The Y_Hf–F_O center in hafnon (hafnium(IV) silicate) (charge -1, spin 1/2, about Cs symmetry, nucleus: O with 1 Si at 1.64 Å and 2 Hf at 2.08 to 2.28 Å, 1.64 Å from the atom with the most spin, mean of 2 alike) was studied in r2SCAN on HSE06 geometries (remark: this charge is never the stable one), where its quadrupole coupling eQVzz/h of ¹⁷O equals 2.90 MHz and its net spin on the atom (in its Voronoi cell) equals 0.059 electrons. The reaction O-H* + ZrCp(NMe2)3 → O-Zr(C5H5)(NMe2)2* + HNMe2 (first ligand exchange) on chlorinated α-Al2O3(0001) (5.1 nm⁻² terminal Cl, 5.1 nm⁻² μ-OH) (lateral cell area of 1.37 nm²) was studied in transition-state theory on rev-vdW-DF2//r2SCAN+rVV10 (remark: r2SCAN+rVV10 missed its lab check on barriers; a higher saddle may lie on the way; a lower path may exist; the saddle covers only a later part of the step), where its log10 of the rate constant of crossing the barrier in s⁻¹ (from an intermediate, 100 °C) equals -46.5, its log10 of the rate constant of crossing the barrier in s⁻¹ (from an intermediate, 200 °C) equals -33.9, its log10 of the rate constant of crossing the barrier in s⁻¹ (from an intermediate, 300 °C) equals -25.7 and its log10 of the rate constant of crossing the barrier in s⁻¹ (from an intermediate, 400 °C) equals -20.0. A Ga atom (bonded to 4 O; 3.67 Å from the defect) at an O vacancy (charge 0; the missing O was bonded to 2 Ga and 1 Zn; nearest metals Ga at 1.5 Å, Ga at 1.7 Å, Zn at 2.6 Å, Zn at 3.2 Å and Ga at 3.6 Å) in amorphous gallium zinc oxide with an atomic Ga:Zn ratio of 2:1 was studied in HSE06 on r2SCAN geometries (remark: such values missed their lab check; a learned potential made the glass), where its quadrupole coupling C_Q of ⁷¹Ga equals 11.7 MHz. An N atom (bonded to 2 C and Al; accepting an H bond from O) of intact adsorbed Al(NMe2)3 on amorphous HfO2 bearing 6.7 OH groups per square nanometer (coverage = 0.84/nm2) was studied in PBEsol ΔSCF on r2SCAN+rVV10 geometries (remark: not checked against measurements; one small patch, and a learned potential made the glass; at best metastable, as a reacted form is lower), where its core-level N 1s binding-energy shift (relative to N bonded to 2 C and Al in gaseous Al(NMe2)3) equals -0.63 eV. Within r2SCAN+rVV10, the band of the antisymmetric C-H stretch of CH3 bonded to Pt (2 modes per cell) at the reacting site after the step Pt(MeCp)Me3 → Pt(MeCp)Me2* + Me* on Mo(110) with no preadsorbed species (A_cell = 1.1 nm²) (remark: other bonds also changed, which the equation doesn't show; the product may have lower forms) is found to have a mean length of the stretching bonds of 1.093 Å and a Cartesian force constant between the bond's two atoms (along the bond) of 30.2 eV/Å². The etch step (*Ge)SiCl3 + H(g) → *Ge• + SiHCl3(g) (H• breaking the last Si-Ge back bond, from the Si side) on Ge(111), with one H on each top Ge atom (1.25 nm² cell) was studied in HSE06-D3(BJ)//r2SCAN+rVV10 (remark: this method missed its lab check on barriers; no saddle was found; semilocal DFT tends to lower or remove radicals' barriers), where its overall barrier (largest rise from any state to a later one, desorption included) equals 0.49 eV. the gas-phase protolysis NiCp2 + CH3C(O)OH → Ni(CH3C(O)O)Cp + CpH was studied in transition-state theory with Eckart tunneling on PBE0-D3(BJ)//ωB97X-D3(BJ) (remark: the same calculation in ωB97M-V missed its lab check on rates), where its log10 of the rate constant in cm³ molecule⁻¹ s⁻¹ (100 °C, high-pressure limit) equals -21.5, its log10 of the rate constant in cm³ molecule⁻¹ s⁻¹ (200 °C, high-pressure limit) equals -19.9, its log10 of the rate constant in cm³ molecule⁻¹ s⁻¹ (300 °C, high-pressure limit) equals -18.8 and its log10 of the rate constant in cm³ molecule⁻¹ s⁻¹ (400 °C, high-pressure limit) equals -18.0. A surface Ta atom (bonded to H and 10 Ta, and to Si of the adsorbate; 0.1 Å above the adsorbate-free surface's top heavy atom) beside the adsorbed product of the step SiH2Cl* → SiH2* + Cl* (earlier: SiH2Cl2 dissociates at its bond to Cl) on bare (110)-oriented tantalum surface (coverage = 0.81/nm2) was studied in r2SCAN+rVV10 (remark: the product may have lower forms), where its bond length Ta-H equals 1.91 Å, its shortest bond length Ta-Ta equals 2.81 Å, its longest bond length Ta-Ta equals 3.39 Å and its bond length Ta-Si (to the adsorbate) equals 2.55 Å. Within rev-vdW-DF2, a parallel bilayer of GaSe-type InS on ZrSe2 sliding from AbC AbbA to AbC BccB stacking (sites lettered from the bottom, anions in capitals, strained to a common lattice) (remark: not checked against measurements) is found to have a lattice constant of 3.823 Å, a change in the electrostatic potential step (vacuum above minus below) of -28.6 mV and a switchable 2D polarization (half the magnitude of the change in the vertical dipole per area) of 0.127 pC/m. Within HSE06 ΔSCF on r2SCAN+rVV10 geometries, a Si atom (bonded to O and 3 C) of intact adsorbed SiMe3(OMe) on pristine (101) facet of anatase TiO2 (coverage = 0.86/nm2) (remark: its lab check passed, but had no case like this) is found to have a core-level Si 2p3/2 binding energy (from the vacuum level of the adsorbate-free surface, calibrated to one measured line) of 106.80 eV. cation-deficient rocksalt ZnO with 8.33% Sc and 4.17% compensating vacancies on the cation sublattice (no applied stress, one SQS realization with cell contents Zn42Sc4O48) was studied in DFT (PBEsol) (remark: the same calculation in r2SCAN+rVV10 missed its lab check), where its energy relative to the wurtzite phase equals 125.5 meV per formula unit. SiH2I adsorbed on Ni/Si-terminated NiSi(111) precovered with 1.9 Me-amd per nm² (1.54 nm² cell, Me-amd: N,N'-dimethylacetamidinate) was studied in RPBE//rev-vdW-DF2 (remark: the same calculation in rev-vdW-DF2 missed its lab check on clean surfaces; the layer rearranges into a higher form than its reference, and a lower one may exist; the search may have missed a lower arrangement of the layer; the clean surface's cell may differ in width), where its change in adsorption energy from the clean surface (positive if weaker) equals 0.27 eV. Within r2SCAN meta-GGA, an O atom (bonded to 3 Ga; 3.30 Å from the defect) at an O vacancy holding two H (charge +2; as one H on metal and a hydroxyl; the missing O was bonded to 3 Ga; nearest metals Ga at 1.8 Å, Ga at 1.8 Å, Ga at 2.5 Å, Ga at 3.3 Å and Ga at 3.4 Å) in amorphous gallium zinc oxide with an atomic Ga:Zn ratio of 5:1 (remark: not checked against measurements; a learned potential made the glass; without the cell's charged background, about 0.2 eV higher per unit of positive charge; with the core hole its sign may differ) is found to have an initial-state O 1s binding-energy shift (relative to its element's mean in the defect-free film) of 0.83 eV and an initial-state O 1s binding-energy shift (relative to the same atom without the defect) of 0.03 eV. Hf_Pb in galena (lead monosulfide) was studied in r2SCAN+rVV10 with HSE06 band edges (remark: a further charge may be stable; this method missed its lab check), where its highest stable charge equals 2 e and its lowest stable charge equals 0.00 e. An In atom (bonded to 6 O; to 5 O without the defect; 2.53 Å from the defect) at interstitial H (charge +1; as a hydroxyl; nearest metals In at 2.5 Å, In at 2.5 Å, In at 2.8 Å, In at 3.0 Å and In at 3.1 Å) in amorphous indium gallium oxide with an atomic In:Ga ratio of 2:1 was studied in r2SCAN meta-GGA (remark: such values missed their lab check, which had only other elements; a learned potential made the glass), where its quadrupole coupling C_Q of ¹¹⁵In equals 285 MHz and its field-gradient asymmetry η equals 0.41. Within DLPNO-CCSD(T)/CBS//B3LYP-D4 plus ωB97M-V/SMD solvation, the Si-Cl cleavage reaction between the OH⁻ anion and halogen-etched silicon in aqueous media (cluster model: Si(SiH3)3-Cl) (no added explicit water, 1 mol L⁻¹ etchant, direct reaction path bypassing any adduct) (remark: this method missed its lab check; the change with temperature is unreliable; rough, as its top isn't a saddle; with so few waters the barrier may be far off) is found to have a log10 of the Eyring rate per bond in s⁻¹ (80 °C, 1 mol/L of etchant) of 8.6.